DFT results

the reaction SiCl* + H* → HCl* + Si* on Rh(111)
functional: optB88-vdW//rev-vdW-DF2
remark: the same calculation in rev-vdW-DF2 missed its lab check; only an estimate, as no saddle converged
activation barrier from the separately adsorbed reactants: 1.58 eV

addition WOCl$_{4}$(g) + CH$_{3}$OH(g) → W(CH$_{3}$O)(OH)Cl$_{4}$(g)
functional: ωB97M-V//ωB97X-D3(BJ) (ωB97X-V for some structures)
Eckart tunneling factor at the highest transition state (100 °C): 4.6
Eckart tunneling factor at the highest transition state (200 °C): 2.4
Eckart tunneling factor at the highest transition state (300 °C): 1.8
Eckart tunneling factor at the highest transition state (400 °C): 1.5

α-cristobalite SiO2(101) with 4.9 single silanols per nm², reaction O-Si(OEt)3* + H → O-Si(OEt)2(OCHMe)* + H2 (hydrogen abstraction by a radical; following O-H* + Si(OEt)4 → O-Si(OEt)3* + EtOH; the grafted Si is bonded to one O of the surface), 1.63 nm² cell
functional: RPBE//r2SCAN+rVV10
remark: not checked against measurements
activation barrier (from the adsorbed state): 0.09 eV
transition-state energy (relative to the separated reactants): 0.15 eV
reverse barrier (from the adsorbed products): 0.53 eV
overall barrier (largest rise from any state to a later one, desorption included): 0.15 eV

N-for-O substitution in amorphous In-Ga oxide with 3 In to every 1 Ga, charge +1, as N bonded to an O, with O bonded to Ga at 2.10 Å, In at 2.19 Å, and N bonded to Ga at 1.89 Å, Ga at 1.96 Å, In at 2.17 Å
functional: r2SCAN
remark: a learned potential made the glass
O-N bond length: 1.462 Å
highest harmonic wavenumber of the defect's atoms, with the host held: 916 cm-1
Bader charge of that O: -0.83 e
Bader charge of that N: -0.92 e

3C-SiC (F-43m), Ga on C's site, charge -1, no free-carrier scattering, 1e20 defects/cm³
functional: PBEsol (partly with r2SCAN force constants) + T-matrix and Boltzmann transport
remark: the same calculation in r2SCAN missed its lab check on dopants that give free carriers; the defect's scattering is probably a little low; may not be converged in the phonon mesh
lattice thermal conductivity at 300 K (free paths limited by boundaries to 20 nm): 27.4 W/(m K)
lattice thermal conductivity at 300 K (free paths limited by boundaries to 100 nm): 56.3 W/(m K)
lattice thermal conductivity at 300 K (free paths limited by boundaries to 1000 nm): 90.5 W/(m K)

YB12 (Fm-3m), r2SCAN structure
functional: HSE06 + Boltzmann transport with a constant mean free path
remark: not checked against measurements
transverse orbital magnetoresistance Δρ/ρ (averaged over three axes, with field times mean free path at 100 T nm): 0.31 %
transverse orbital magnetoresistance Δρ/ρ (averaged over three axes, with field times mean free path at 1000 T nm): 14 %
longitudinal orbital magnetoresistance Δρ/ρ (averaged over three axes, with field times mean free path at 100 T nm): 0.16 %
longitudinal orbital magnetoresistance Δρ/ρ (averaged over three axes, with field times mean free path at 1000 T nm): 5.4 %

polar orthorhombic (Pca21) Hf0.5Zr0.5O2 with Ta on 3.12% of the cation sites and N on 1.56% of the anion sites, stress-free, one quasi-random Zr16Hf15TaO63N cell, single domain, axis 1 the long one and 3 along the polarization as counted from fluorite
functional: HSE06
remark: not checked against measurements
elastic constant C44: 95 GPa
elastic constant C55: 87 GPa
elastic constant C66: 128 GPa

bare TiN(100), inhibitor layer of (diethylamino)trimethylsilane (bound by SiMe3(NEt2) → SiC7H18N* + ½ H2), 1.78 nm² cell
functional: optB88-vdW//r2SCAN+rVV10
remark: r2SCAN+rVV10 missed its lab check on layers' densities and losses; this layer may not form
reaction energy per added molecule (from 0 to 0.6 per nm²): -0.64 eV
reaction energy per added molecule (from 0.6 to 1.1 per nm²): -0.65 eV
reaction energy per added molecule (from 1.1 to 1.7 per nm²): -0.90 eV
reaction energy per added molecule (from 1.7 to 2.2 per nm²): -0.23 eV

substrate-free HfO$_{2}$ film with a thickness of 4 cation layers, cut parallel to the (010) plane of the polar Pca21 crystal, polar axis c, bare
functional: r2SCAN+rVV10
remark: not checked against measurements; it may have no barrier to the lower form; only metastable
effective coordination number in cation layer 1 (counted from the surface, mean of both faces): 5.4
effective coordination number in cation layer 2 (counted from the surface, mean of both faces): 6.9

titanium silicide Ti$_{5}$Si$_{3}$ (P6$_{3}$/mcm, no. 193), off-center N on Ti's site, the 4d Ti site
functional: RPBE + defect scattering theory
remark: not checked against measurements; only the initial slope, as a whole at.% may add far less
residual resistivity in the dilute limit (averaged over directions): 110 μΩ cm per at.%

unmodified (10-10) surface of B4-type (wurtzite) ZnO, reaction Zn* + ZrCl4(g) → [1 Zr in Zn's place, with 2 Cl adsorbed]* + ZnCl2(g) at a top Zn atom (originally bonded to 3 O), 1.34 nm² cell
functional: ωB97M-V//r2SCAN+rVV10
remark: not checked against measurements
reaction energy of the conversion: -3.14 eV

aqueous conversion of [RuF(OH)3(H2O)2] (octahedral, triplet) to [RuF(OH)3(H2O)2] (octahedral, singlet)
functional: PBE0-D3(BJ)/SMD//B3LYP-D4 with no outer waters
remark: not checked against measurements
standard Gibbs energy change at 25 °C: 42.0 kJ/mol